Task: estimate the r²SCAN result for Sr2C2I (C2/c).
Answer: current spin polarization P (majority minus minority) 0.0 %, minimum plasma frequency over all directions 1.50 eV, largest principal plasma frequency 2.74 eV, resistivity–mean free path product 31.9 10⁻¹⁶ Ω m², resistivity–mean free path product along the most favorable axis 24.8 10⁻¹⁶ Ω m² and ρλ along the worst axis 59.5 10⁻¹⁶ Ω m²

Task: estimate the r²SCAN result for tetragonal Ba2Ni3P3H (P4/mmm).
Answer: current spin polarization P (majority minus minority) 0.0 %, minimum plasma frequency over all directions 0.31 eV, largest principal plasma frequency 5.10 eV, resistivity–mean free path product 14.0 10⁻¹⁶ Ω m², resistivity–mean free path product along the most favorable axis 9.4 10⁻¹⁶ Ω m² and rms electron velocity at the Fermi level 4.70 10⁵ m/s

Task: estimate the r²SCAN result for rhombohedral NaMo6Se6S2 (R-3).
Answer: current spin polarization P (majority minus minority) 49 %, minimum plasma frequency over all directions 1.01 eV, largest principal plasma frequency 1.12 eV, resistivity–mean free path product 65.6 10⁻¹⁶ Ω m², resistivity–mean free path product along the most favorable axis 65.1 10⁻¹⁶ Ω m² and ρλ along the worst axis 66.5 10⁻¹⁶ Ω m²

Task: estimate the r²SCAN result for monoclinic ordered CoGe0.5Si0.5 (P2_1).
Answer: current spin polarization P (majority minus minority) 0.0 %, minimum plasma frequency over all directions 0.91 eV, largest principal plasma frequency 0.95 eV, resistivity–mean free path product 94.2 10⁻¹⁶ Ω m², resistivity–mean free path product along the most favorable axis 88.2 10⁻¹⁶ Ω m² and ρλ along the worst axis 101.7 10⁻¹⁶ Ω m²

Task: estimate the r²SCAN result for LaW3O9 (P-3m1).
Answer: current spin polarization P (majority minus minority) 0.0 %, minimum plasma frequency over all directions 4.00 eV, largest principal plasma frequency 4.58 eV, resistivity–mean free path product 18.2 10⁻¹⁶ Ω m², resistivity–mean free path product along the most favorable axis 16.7 10⁻¹⁶ Ω m² and ρλ along the worst axis 22.0 10⁻¹⁶ Ω m²

Q: What does r²SCAN give for hexagonal Sc-V-Ni compound ScVNi6 (P6_3/mmc)?
A: The current spin polarization P (majority minus minority) is 9 %, the minimum plasma frequency over all directions is 1.44 eV, the largest principal plasma frequency is 2.60 eV, the resistivity–mean free path product is 34.3 10⁻¹⁶ Ω m², the resistivity–mean free path product along the most favorable axis is 27.0 10⁻¹⁶ Ω m² and the ρλ along the worst axis is 74.6 10⁻¹⁶ Ω m².

Task: estimate the GGA-PBEsol result for NbPb4Se2 (P3m1).
Answer: current spin polarization P (majority minus minority) 0.0 % and ħω_p,max − ħω_p,min 4.82 eV

Q: What does r²SCAN give for orthorhombic ScCoSi (scandium cobalt silicide) (Pnma)?
A: The current spin polarization P (majority minus minority) is 0.0 %, the minimum plasma frequency over all directions is 1.12 eV, the largest principal plasma frequency is 1.84 eV, the resistivity–mean free path product is 39.5 10⁻¹⁶ Ω m², the resistivity–mean free path product along the most favorable axis is 27.8 10⁻¹⁶ Ω m² and the ρλ along the worst axis is 65.3 10⁻¹⁶ Ω m².

Q: What does r²SCAN give for hexagonal Sc2Mo2AlC2N (P6_3/mmc)?
A: The current spin polarization P (majority minus minority) is 0.0 %, the minimum plasma frequency over all directions is 0.80 eV, the largest principal plasma frequency is 1.66 eV, the resistivity–mean free path product is 57.2 10⁻¹⁶ Ω m², the resistivity–mean free path product along the most favorable axis is 42.3 10⁻¹⁶ Ω m² and the ρλ along the worst axis is 194.0 10⁻¹⁶ Ω m².

Q: What does r²SCAN+rVV10 give for ThC2 (C2/c)?
A: The current spin polarization P (majority minus minority) is 0.0 %, the rms electron velocity at the Fermi level is 6.07 10⁵ m/s, the minimum plasma frequency over all directions is 2.36 eV, the resistivity–mean free path product is 13.7 10⁻¹⁶ Ω m², the resistivity–mean free path product along the most favorable axis is 9.8 10⁻¹⁶ Ω m² and the ρλ along the worst axis is 45.8 10⁻¹⁶ Ω m².

Task: estimate the r²SCAN result for cubic Li-Cu-Al compound LiCu2Al (Fm-3m).
Answer: current spin polarization P (majority minus minority) 0.0 %, minimum plasma frequency over all directions 8.75 eV, largest principal plasma frequency 8.75 eV, resistivity–mean free path product 7.6 10⁻¹⁶ Ω m², resistivity–mean free path product along the most favorable axis 7.6 10⁻¹⁶ Ω m² and ρλ along the worst axis 7.6 10⁻¹⁶ Ω m²

Task: estimate the r²SCAN+rVV10 result for trigonal CaIn5N2 (calcium indium nitride) (P-3m1).
Answer: current spin polarization P (majority minus minority) 0.0 %, rms electron velocity at the Fermi level 7.52 10⁵ m/s, minimum plasma frequency over all directions 1.12 eV, resistivity–mean free path product 27.0 10⁻¹⁶ Ω m², resistivity–mean free path product along the most favorable axis 18.9 10⁻¹⁶ Ω m² and ρλ along the worst axis 186.0 10⁻¹⁶ Ω m²

Q: What does r²SCAN give for orthorhombic Fe-Rh-Ir compound FeRhIr4 (Cmmm)?
A: The current spin polarization P (majority minus minority) is 0.0 %, the minimum plasma frequency over all directions is 3.92 eV, the largest principal plasma frequency is 4.73 eV, the resistivity–mean free path product is 10.4 10⁻¹⁶ Ω m², the resistivity–mean free path product along the most favorable axis is 8.7 10⁻¹⁶ Ω m² and the ρλ along the worst axis is 12.7 10⁻¹⁶ Ω m².

Q: What does r²SCAN give for hexagonal LiScSi (lithium scandium silicide) (P-62m)?
A: The current spin polarization P (majority minus minority) is 0.0 %.

Q: What does r²SCAN+rVV10 give for tetragonal CoAl3Te (cobalt aluminum telluride) (P4/nmm)?
A: The current spin polarization P (majority minus minority) is 0.0 %, the rms electron velocity at the Fermi level is 4.83 10⁵ m/s, the minimum plasma frequency over all directions is 1.35 eV, the resistivity–mean free path product is 20.7 10⁻¹⁶ Ω m², the resistivity–mean free path product along the most favorable axis is 14.7 10⁻¹⁶ Ω m² and the ρλ along the worst axis is 110.8 10⁻¹⁶ Ω m².

Q: What does GGA-PBEsol give for tetragonal Zr2P3S (P4mm)?
A: The current spin polarization P (majority minus minority) is 0.0 % and the ħω_p,max − ħω_p,min is 4.37 eV.

Q: What does r²SCAN give for full-Heusler Ru2VGa?
A: The current spin polarization P (majority minus minority) is 0.0 %, the minimum plasma frequency over all directions is 2.13 eV, the largest principal plasma frequency is 2.13 eV, the resistivity–mean free path product is 46.0 10⁻¹⁶ Ω m², the resistivity–mean free path product along the most favorable axis is 46.0 10⁻¹⁶ Ω m² and the ρλ along the worst axis is 46.0 10⁻¹⁶ Ω m².

Task: estimate the r²SCAN+rVV10 result for monoclinic Li2LaGeN2 (P2_1/m).
Answer: current spin polarization P (majority minus minority) 0.0 %, vF 7.69 10⁵ m/s, minimum plasma frequency over all directions 0.37 eV, resistivity–mean free path product 46.2 10⁻¹⁶ Ω m², resistivity–mean free path product along the most favorable axis 15.9 10⁻¹⁶ Ω m² and largest principal plasma frequency 4.87 eV

Task: estimate the r²SCAN result for monoclinic Y-Ru-Ga compound Y5RuGa (C2).
Answer: current spin polarization P (majority minus minority) -14 %, minimum plasma frequency over all directions 0.99 eV, largest principal plasma frequency 1.31 eV, resistivity–mean free path product 50.9 10⁻¹⁶ Ω m², resistivity–mean free path product along the most favorable axis 38.7 10⁻¹⁶ Ω m² and ρλ along the worst axis 61.0 10⁻¹⁶ Ω m²

Q: What does r²SCAN give for LiLuPd2 (P4/mmm)?
A: The current spin polarization P (majority minus minority) is 0.0 %.

Q: What does r²SCAN give for ScRh2B2 (P31)?
A: The current spin polarization P (majority minus minority) is 0.0 %, the minimum plasma frequency over all directions is 1.83 eV, the largest principal plasma frequency is 2.04 eV, the resistivity–mean free path product is 26.6 10⁻¹⁶ Ω m², the resistivity–mean free path product along the most favorable axis is 23.6 10⁻¹⁶ Ω m² and the ρλ along the worst axis is 28.4 10⁻¹⁶ Ω m².

Q: What does r²SCAN+rVV10 give for hexagonal Nb3CP2 (P6_3/mmc)?
A: The current spin polarization P (majority minus minority) is 0.0 %, the rms electron velocity at the Fermi level is 5.34 10⁵ m/s, the minimum plasma frequency over all directions is 3.64 eV, the resistivity–mean free path product is 19.5 10⁻¹⁶ Ω m², the resistivity–mean free path product along the most favorable axis is 18.5 10⁻¹⁶ Ω m² and the ρλ along the worst axis is 21.7 10⁻¹⁶ Ω m².

Q: What does r²SCAN give for rhombohedral La3Ru2CuI (lanthanum ruthenium copper iodide) (R3m)?
A: The current spin polarization P (majority minus minority) is 0.0 %, the minimum plasma frequency over all directions is 0.95 eV, the largest principal plasma frequency is 2.38 eV, the resistivity–mean free path product is 33.4 10⁻¹⁶ Ω m², the resistivity–mean free path product along the most favorable axis is 24.6 10⁻¹⁶ Ω m² and the ρλ along the worst axis is 120.3 10⁻¹⁶ Ω m².